Simulation summary

Formula & Symmetry & Case & Method & Remark & Result \\
\hline
matlockite-type BaHCl & - & (1 0 0) face, 10.9 Å thick layer & PBEsol & - & slab thickness between the outermost nuclei 8.741 Å; shortest interatomic contact 2.505 Å \\
monoclinic HfO$_{2}$ & No. 14 & (0 0 1) face, 7.8 Å thick layer & PBEsol & - & slab thickness between the outermost nuclei 7.175 Å \\
rock-salt KH & - & (0 0 1) face, 22.4 Å thick layer & PBEsol & - & slab thickness between the outermost nuclei 19.64 Å; shortest interatomic contact 2.776 Å \\
HFeSe2 & Pnma & (100) surface, 17.9 Å film & PBEsol & doubtful & slab thickness between the outermost nuclei 16.83 Å; shortest interatomic contact 1.584 Å \\
cubic KBH4 & F-43m & (110) surface, 7.1 Å film & PBE & - & slab thickness between the outermost nuclei 6.626 Å; shortest interatomic contact 1.226 Å \\
NaSbTe$_{2}$ & No. 156 & (11$\bar{2}$0) face, 10.4 Å thick layer & PBEsol & - & slab thickness between the outermost nuclei 8.120 Å \\
delafossite CuInO$_{2}$ & No. 166 & (10$\bar{1}$0) face, 4.8 Å thick layer & PBE & doubtful & slab thickness between the outermost nuclei 4.297 Å; shortest interatomic contact 1.737 Å \\
cotunnite-type BaH$_{2}$ & - & (1 0 0) face, 13.3 Å thick layer & r2SCAN & - & slab thickness between the outermost nuclei 12.43 Å; shortest interatomic contact 2.543 Å \\
Cs2HF & R-3m & (11-20) surface, 8.8 Å film & PBE & - & slab thickness between the outermost nuclei 6.601 Å; shortest interatomic contact 2.830 Å \\
RbKH2 & R-3m & (11-20) surface, 6.2 Å film & PBE & - & slab thickness between the outermost nuclei 4.170 Å; shortest interatomic contact 2.789 Å \\
B1 NaH & - & (0 0 1) face, 16.8 Å thick layer & r2SCAN & - & slab thickness between the outermost nuclei 14.37 Å \\
Sr$_{2}$CoH$_{6}$ & No. 225 & (1 1 1) face, 4.3 Å thick layer & PBE & - & slab thickness between the outermost nuclei 2.036 Å; shortest interatomic contact 1.622 Å \\
LiAlH$_{4}$ & No. 215 & (1 1 0) face, 8.5 Å thick layer & PBEsol & - & slab thickness between the outermost nuclei 8.266 Å; shortest interatomic contact 1.606 Å \\
RbLi2H3 & P-3m1 & (11-20) surface, 8.3 Å film & PBE & doubtful: the cells may differ in a second way, such as a distortion that only some of them made, so their differences needn't come from the stated change & slab thickness between the outermost nuclei 10.47 Å; shortest interatomic contact 1.878 Å \\
KH$_{2}$N & No. 138 & (1 0 0) face, 7.4 Å thick layer & r2SCAN & - & slab thickness between the outermost nuclei 7.359 Å; shortest interatomic contact 1.026 Å \\
fluorite-type LuH$_{2}$ & - & (1 1 0) face, 7.1 Å thick layer & PBE & - & slab thickness between the outermost nuclei 5.516 Å; shortest interatomic contact 2.040 Å \\
Ca$_{2}$OsH$_{6}$ & No. 225 & (1 1 1) face, 16.5 Å thick layer & PBEsol & - & slab thickness between the outermost nuclei 14.46 Å; shortest interatomic contact 1.715 Å \\
Ti & P6/mmm & (11-20) surface, 4.5 Å film & PBEsol & - & slab thickness between the outermost nuclei 2.357 Å \\
cubic TiH$_{2}$ & - & (1 1 0) face, 10.8 Å thick layer & r2SCAN & - & slab thickness between the outermost nuclei 9.480 Å; shortest interatomic contact 1.785 Å \\
fluorite-type LaH2 & Fm-3m & (311) surface, 10.1 Å film & PBEsol & - & slab thickness between the outermost nuclei 9.213 Å; shortest interatomic contact 2.264 Å \\
CoTiO$_{3}$ & No. 148 & (0001) face, 9.3 Å thick layer & PBE & doubtful & slab thickness between the outermost nuclei 7.592 Å \\
NaCl-type RbH & - & (1 1 0) face, 16.8 Å thick layer & PBEsol & - & slab thickness between the outermost nuclei 14.49 Å; shortest interatomic contact 2.824 Å \\
B1 LiCl & - & (1 1 0) face, 12.6 Å thick layer & PBEsol & doubtful & slab thickness between the outermost nuclei 10.79 Å; shortest interatomic contact 2.351 Å \\
NiHI & No. 194 & (11$\bar{2}$0) face, 11.1 Å thick layer & PBE & - & slab thickness between the outermost nuclei 9.352 Å; shortest interatomic contact 1.614 Å \\